With r2SCAN, we obtain for Nb$_{2}$W (#139) a theoretical E$_{g}$^SOC of 0.00 eV.